Simulation summary

crystal  space group  method  result
Cr2NiRh5  I4/mmm  DFT (r2SCAN)  elastic constant C11 420 GPa; elastic constant C12 72.4 GPa; elastic constant C13 149 GPa; elastic constant C33 320 GPa; elastic constant C44 170 GPa; elastic constant C66 92.1 GPa
IrFe₄Nb  F4̄3m, No. 216  DFT (r2SCAN)  average Bader volume per Nb atom 13.3 Å³; average Bader volume per Fe atom 11.2 Å³; average Bader volume per Ir atom 19.9 Å³
NaIr4P12  Im-3  DFT (r2SCAN)  interband part of Im ε(ω) at a photon energy of 3 eV 8.6; interband part of Im ε(ω) at a photon energy of 5 eV 17
ScPd₆O₈  Fm3̄m, No. 225  DFT (r2SCAN)  volume-normalized absorption cross section of a small nanosphere in water (400–700 nm) 8.9 μm²/μm³; volume-normalized absorption cross section of a small nanosphere in water (700–1350 nm) 1.1 μm²/μm³
CuPdSr  Imma, No. 74  DFT (r2SCAN)  average Bader volume per Sr atom 17.9 Å³; average Bader volume per Pd atom 22.8 Å³; average Bader volume per Cu atom 17.6 Å³
Eu2CuO4  I4/mmm  r2SCAN+U  average QTAIM charge of Eu 2.05 e; average QTAIM charge of Cu 1.06 e; average QTAIM charge of O -1.29 e
SnPdS₄  P2/m, No. 10  r2SCAN+rVV10  K0 42 GPa
Ni₂Co  C2/m, No. 12  DFT (r2SCAN)  shortest Ni–Ni bond length 2.44 Å; shortest Co–Co bond length 2.45 Å; first-neighbor distance r(Co–Ni) 2.45 Å